Computed values

formula, space group, case, method, remark, result
monoclinic Tl3SCl, C2/m, "neutral thallium self-interstitial, 30-atom supercell, referenced to the pure elements", MS1, doubtful: it includes the strain energy of another functional's geometry, defect formation energy 1.1 eV
Sn3Te, P4/mmm, "S substituting for Te, 1 in 8", hybrid DFT (HSE06), -, substitution energy -0.2 eV
monoclinic TiGeN2O(010) surface, Cc, 9.0 Å thin film, hybrid DFT (HSE06), -, electron affinity 2.9 eV
tetragonal InZn2Au2, I4/mmm, -, DFT-PBEsol, -, density of states within about 0.2 eV of the Fermi level 0.319 states/eV per atom; elastic constant C11 86.46 GPa; elastic constant C12 90.72 GPa; elastic constant C13 82.30 GPa; elastic constant C33 206.2 GPa; elastic constant C44 13.02 GPa
tetragonal AuKH3, I4/mmm, "strontium atom occupying a potassium lattice site, 1 in every 8 substituted", TASK, -, theoretical widest gap near the Fermi level 1.726 eV; theoretical gap between filled and empty levels 0.000 eV
monoclinic IrPS3Se, C2/m, "two-dimensional crystal, 2-layer-thick film", HSE06+D3, -, theoretical smallest direct gap 2.686 eV
rhombohedral Cs4SSe, R-3m, "neutral selenium-on-sulfur antisite, 24-atom supercell, referenced to the pure elements", DFT (LDA), doubtful: it includes the strain energy of another functional's geometry, defect formation energy 0.0 eV
tetragonal Co3Fe2Mn(101) surface, P4/mmm, 10.7 Å thin film, DFT (r2SCAN), -, surface energy 2.8 J/m²